a free-standing (001) film of 6 cation layers cut from monoclinic (P21/c) Hf0.5Zr0.5O2, Hf and Zr in alternate planes, 2×1 cell, bare, doped with 1 Ce for Hf per 53 Å² cell, dopants in the second cation layer at the face with the lower vacuum level before doping by one-shot HSE06 on r2SCAN+rVV10 orbitals and geometries (remark: the same calculation in r2SCAN+rVV10 missed its lab check) -> energy change on moving Ce from the film's middle to the site, negative if favorable -0.099 eV per Ce